Calculated properties

## HfTiAl2 (space group P4/mmm), sheared by +4.5% between the [001] and [110] axes
HSE06 hybrid DFT results
remark: without LO-TO splitting
ω_max(Γ): 325 cm-1